At the r2SCAN+rVV10 level, Te incorporated on the S sublattice (site 1 of 2) in Pb5S3Se2 (Fmmm) (1-in-9 replacement) shows a theoretical maximum gap around the Fermi energy of 0.506 eV and a theoretical HOMO-LUMO energy gap ΔE_HL of 0.506 eV.